DFT results

TaPdRhAl in I4/mmm, no. 139 / SCAN+rVV10 / DOS within ~0.4 eV of E_F 0.377 states/eV per atom / ΔH_mix relative to TaRh2Al (P4/mmm) and TaPd2Al (P4/mmm) -12.19 meV/atom